Calculated properties

| formula | space group | case | functional | result |
|---|---|---|---|---|
| Mg5ZnO6 | C2/m | - | HSE | net magnetization 0.00 μB/atom |
| SmNiAsO | P4/nmm | - | r²SCAN | shear modulus 44 GPa; tensile modulus 116 GPa |
| AsPSe3 | P21/c | - | r2SCAN+rVV10 | theoretical density 4.41 g/cm3; formation energy with respect to competing phases 2 meV/atom; cohesion energy 3.04 eV atom⁻¹ |
| BiPd2RhTe2(001) surface | Pnma, no. 62 | - | GGA-PBEsol | surface energy 0.68 J m-2 |
| CuZn2Al | Pmm2 | (011) surface | r²SCAN | surface energy 0.80 J m-2 |
| PRbS2Se | Immm, no. 71 | substitutional Si on the P site | r2SCAN+rVV10, against HSE06's band edges | deepest defect transition level, from the nearer of the VBM and CBM 1.01 eV; dopant acceptor ionisation energy from the valence-band edge 1.01 eV |
| C3N6Y2 | C2/m, no. 12 | - | r²SCAN | theoretical density 2.74 g/cm3; formation energy with respect to competing phases 14 meV/atom; cohesion energy 6.36 eV atom⁻¹ |
| Co3N4Si(010) surface | Pmn21, no. 31 | slab: large | r²SCAN | ΔE_F* (r2SCAN) -0.42 eV |